crystal	case	method	remark	result
Ti$_2$InC MAX phase	r2SCAN-relaxed structure	HSE06 + Boltzmann transport with a constant mean free path	the same calculation in r2SCAN missed its lab check; the mean Hall coefficient's sign depends on the scattering that is assumed; so anisotropic that a polycrystal's value can lie far from the mean	ordinary low-field Hall coefficient R$_H$ for B ∥ a at 295 K (negative for electrons) -2.32 ×10⁻¹⁰ m³/C; weak-field ordinary Hall constant at 295 K for a c-axis field (positive if hole-like) 3.25 ×10⁻¹⁰ m³/C; directional mean of the ordinary Hall coefficient for ω$_{cτ}$ ≪ 1 at 295 K (R$_H$ < 0 for electrons) -0.465 ×10⁻¹⁰ m³/C
gaseous VO	name: vanadium monoxide	ωB97M-V//ωB97X-D3(BJ)	-	first adiabatic ionization energy 7.20 eV